DFT results

## InLaSr₂ (Fm-3m)
GGA-PBE results
remark: doubtful: the cell and its end members may not have kept one structure
energy of mixing from Sr3In and La3In in the Fm-3m structure: 177.8 meV/atom

## InLa₂Sr (Fm-3m)
GGA-PBE results
remark: doubtful: the cell and its end members may not have kept one structure
energy of mixing from Sr3In and La3In in the Fm-3m structure: 29.75 meV/atom